First-principles data

| Formula | Symmetry | System | Method | Computed energy gap [eV] |
|---|---|---|---|---|
| Al₂Ga₄P₃As₃ | P1 | -3% strain along the [010] axis, no transverse cell relaxation | HSEsol | 1.68 |